When rhombohedral Cd1 Te2 Zn1 (No. 160) (ε$_{biax}$ = +2% in the (0001) plane) is calculated with LDA, the lowest optical-branch frequency at the BZ center (negative for an imaginary mode) is 35.56 cm^-1.
We ran PBE+D3(BJ) on rhombohedral Ag1 As1 F1 N1 (No. 160) and found that its lowest optical-branch frequency at the BZ center (negative for an imaginary mode) is 12.43 cm^-1, its mean clamped-ion dielectric constant is 9.785 and its zero-frequency electronic refractive index (directional average) is 3.128.
When cubic tin nitride (No. 220) is calculated with revPBE+D3(BJ), the lowest optical-branch frequency at the BZ center (negative for an imaginary mode) is 54.06 cm^-1.
We ran LDA on Ge3Si3N8 (Imm2) (-1.5% biaxial strain in the (001) plane) and found that its lowest optical-branch frequency at the BZ center (negative for an imaginary mode) is 171.6 cm^-1, its mean clamped-ion dielectric constant is 5.837 and its zero-frequency electronic refractive index (directional average) is 2.416.
When orthorhombic Hf1 O8 Ru2 Zr1 (No. 21) is calculated with SevenNet-l3i5 (machine-learned potential) (remark: not the ground state), the lowest optical-branch frequency at the BZ center (negative for an imaginary mode) is 41.15 cm^-1.
When MgZnO2 (R-3m) (-2% uniaxial strain along [1-100]) is calculated with GGA-PBEsol, the lowest optical-branch frequency at the BZ center (negative for an imaginary mode) is 154.5 cm^-1.
We ran rigid-ion Morse (force field) on orthorhombic perovskite BTO (+3% strain along [010], no Poisson relaxation) (remark: doubtful) and found that its lowest optical-branch frequency at the BZ center (negative for an imaginary mode) is 173.9 cm^-1.
When Ruddlesden-Popper Ba2SnO4 (I4/mmm) (+3% biaxial strain in the (001) plane, other dimensions held) is calculated with rigid-ion Morse (force field), the lowest optical-branch frequency at the BZ center (negative for an imaginary mode) is 80.24 cm^-1.